{"formula": "LuScC", "sg": "#146", "xc": "r²SCAN", "magnetization M [μ_B/atom]": 0.0}
{"formula": "Ir₂ZrAl (101)", "sg": "#123", "xc": "r²SCAN", "work function Φ [eV]": 4.4}
{"formula": "Li4Zn3S5", "sg": "R3m", "xc": "r²SCAN", "K_0 [GPa]": 52}
{"formula": "wurtzite cadmium selenide (112̄0)", "xc": "r²SCAN+rVV10", "surface formation energy [J/m²]": 0.4}
{"formula": "La2C3", "sg": "I-43d", "xc": "r²SCAN", "weighted surface energy of the Wulff shape [J/m²]": 0.84, "particle flatness (Wulff model)": 1, "elongation of the equilibrium crystal shape": 1, "ECS sphericity": 0.97, "E_f of a 5 nm nanoparticle [eV/atom]": -0.188}
{"formula": "Cs₉Rb₁₀In(N₃)₂₀", "sg": "#1", "xc": "derived from HSE06, and from the study of self-trapping (r²SCAN+rVV10, with the carrier's self-interaction removed), with any spin-orbit correction", "calculated bandgap with any SOC correction, minus the depth of the hole polaron level [eV]": 1.93}
{"formula": "cubic calcium metatantalate", "xc": "r²SCANh", "calculated minimum direct energy gap [eV]": 3.82, "calculated E_gap with SO coupling [eV]": 3.69, "crystal density [g/cm^3]": 7.06, "decomposition energy (negative if stable) [meV/atom]": 89, "measured": "CaTa2O6 (phase not stated): band gap = 4.0 eV"}
{"formula": "Ti₃₃Ge₂Si₁₃", "sg": "#97", "xc": "r²SCAN, harmonic", "lowest zone-center optical phonon frequency from r2SCAN (imaginary modes shown as negative) [cm-1]": 68, "frequency of the top phonon branch at Γ at the r2SCAN level, ignoring LO-TO splitting [cm-1]": 452, "minimum r2SCAN phonon frequency at cell-doubling zone-boundary points (negative if imaginary) [cm-1]": 51, "frequency of the most unstable phonon mode from r2SCAN (negative, or 0 if all modes are stable) [cm-1]": 0, "max. phonon freq. (r2SCAN) [cm-1]": 452, "first moment of the normalized r2SCAN phonon density of states [cm-1]": 253}
{"formula": "Mg3SeS2", "sg": "Immm", "xc": "r²SCAN+rVV10", "magnetization M [μ_B/atom]": 0.0}
{"formula": "Ti₃Ga₂N₂ (0001)", "sg": "#164", "xc": "PET-MAD, on structures that it relaxed and DFT didn't", "remark": "on (0001), nearest to Ga", "dissociative adsorption barrier of gas-phase H₂ (MLIP, on MLIP-relaxed structures) [eV]": 0.89, "transition-state energy for H₂ dissociation (MLIP energies and geometries) [eV]": 0.89}
{"formula": "N₃S₄O₂F", "sg": "#14", "xc": "r²SCAN+rVV10", "crystal density [g/cm^3]": 2.35, "decomposition energy (negative if stable) [meV/atom]": 308, "atomisation energy per atom [eV/atom]": 3.61}
{"formula": "LiNb₂S₄", "sg": "#12", "xc": "r²SCAN+rVV10", "crystal density [g/cm^3]": 4.24, "decomposition energy (negative if stable) [meV/atom]": 96, "atomisation energy per atom [eV/atom]": 5.26, "Fermi-level density of states [per eV per atom]": 0.29}
{"formula": "Ni₂Ir₃Zn₃ (221)", "sg": "#65", "xc": "r²SCAN", "r2SCAN E_ad(H₂O) [eV]": -0.46, "r2SCAN E_ad(NH₃) [eV]": -1.08, "H₂O adsorption energy minus NH₃ adsorption energy with the r2SCAN meta-GGA functional [eV]": 0.62}
{"formula": "double perovskite La₂MgHfO₆ (101̄)", "xc": "r²SCAN", "surface formation energy [J/m²]": 1.4}
{"formula": "hcp silver", "sg": "#194", "xc": "r²SCAN+rVV10", "shear elastic modulus [GPa]": 33, "Young's modulus [GPa]": 89, "measured": "Ag (Fm-3m): shear modulus = 30.3 GPa (293 K, isotropic aggregate), Young's modulus = 78 GPa"}
{"formula": "lithium dichromate", "sg": "#2", "xc": "r²SCAN+rVV10", "ΔH_f [eV/atom]": -2.0}
{"formula": "Ba₃HfO₅", "sg": "#130", "xc": "r²SCAN", "K_0 [GPa]": 36}
{"formula": "CsSbSe₂", "sg": "#2", "case": "spin-paired calculation", "xc": "r²SCAN", "ΔH_f [eV/atom]": -0.8}
{"formula": "Mg₃Hf₂Ta₂N₈", "sg": "#12", "xc": "HSE06", "calculated minimum direct energy gap [eV]": 1.30, "crystal density [g/cm^3]": 8.63, "decomposition energy (negative if stable) [meV/atom]": 87}
{"formula": "AgCuBeGeTe₄", "sg": "#82", "xc": "HSE06", "ΔH_f [eV/atom]": -0.3}
{"formula": "HoVO4", "sg": "I41/amd", "xc": "r²SCAN+rVV10", "ΔH_f [eV/atom]": -3.4}
{"formula": "Ir3B", "sg": "P63/mmc", "case": "(10-11) surface", "xc": "r²SCAN", "work function Φ [eV]": 5.4}
{"formula": "Co₂Sb₃As₃", "sg": "#148", "xc": "HSE06", "calculated band gap [eV]": 0.7}
{"formula": "AlTe", "sg": "P2/m", "xc": "r²SCAN+rVV10", "calculated band gap [eV]": 1.4}